First-principles data

With DFT-r2SCAN, we obtain for an In atom (neighbours O at 2.04, 2.08, 2.15, 2.17 and 2.19 Å; nearest metal Ga at 2.99 Å; 4.38 Å from the defect) at an O vacancy holding one H (charge 0; as H on metal; the missing O was bonded to 2 In, 1 Ga and 1 Zn; nearest metals Zn at 1.9 Å, In at 1.9 Å, Zn at 2.7 Å, In at 2.7 Å and In at 3.5 Å) in a-InGaZnO (In:Ga:Zn = 4:1:1) (remark: a learned potential made the glass; it may ionize in a larger cell; this form is never the stable one in HSE06) a s-like net spin within the atom's PAW radius of 0.002 electrons, an α minus β p-electron population in the atom's PAW sphere of 0.001 electrons and a d contribution to the atomic spin moment inside the PAW sphere of 0.000 electrons. With HSE06 on r²SCAN geometries, we obtain for an O atom (neighbours In at 2.22 Å (which has 4 O), In at 2.23 Å (5 O), In at 2.28 Å (5 O), In at 2.48 Å (6 O); 2.76 Å from the defect) at an O vacancy holding one H (charge 0; as H on metal; the missing O was bonded to 4 In; nearest metals In at 1.9 Å, In at 2.3 Å, Zn at 2.6 Å, In at 2.8 Å and In at 2.9 Å) in amorphous In-Ga-Zn oxide (In:Ga:Zn = 10:1:1) (remark: a learned potential made the glass; it may ionize in a larger cell; this form is never the stable one in HSE06) a s-like net spin within the atom's PAW radius of 0.006 electrons and an α minus β p-electron population in the atom's PAW sphere of 0.083 electrons. With HSE06 on r²SCAN geometries, we obtain for a Ga atom (neighbours O at 1.87, 1.88, 1.98 and 2.04 Å; nearest metal Ga at 2.80 Å; 1.64 Å from the defect) at an O vacancy (charge +1; the missing O was bonded to 1 Ga and 2 Zn; nearest metals Ga at 1.6 Å, Zn at 1.9 Å, Zn at 1.9 Å, Zn at 3.4 Å and Zn at 3.5 Å) in a-Ga-Zn-O (cation ratio Ga:Zn = 1:1) (remark: a learned potential made the glass; this form is never the stable one in HSE06) a s-like net spin within the atom's PAW radius of 0.036 electrons, an α minus β p-electron population in the atom's PAW sphere of 0.035 electrons and a d contribution to the atomic spin moment inside the PAW sphere of 0.011 electrons. With DFT-r2SCAN, we obtain for an In atom (neighbours O at 2.09, 2.09, 2.15, 2.18, 2.24 and 2.34 Å; nearest metal Ga at 2.96 Å; 5.2 Å from the defect) at an O vacancy (charge +1; the missing O was bonded to 1 In and 2 Ga; nearest metals Ga at 1.7 Å, In at 2.7 Å, Ga at 2.9 Å, Ga at 3.0 Å and Zn at 3.1 Å) in a-InGaZnO (In:Ga:Zn = 1:2:1) (remark: a learned potential made the glass; this form is never the stable one in HSE06) a s-like net spin within the atom's PAW radius of 0.001 electrons, an α minus β p-electron population in the atom's PAW sphere of 0.001 electrons and a d contribution to the atomic spin moment inside the PAW sphere of 0.001 electrons.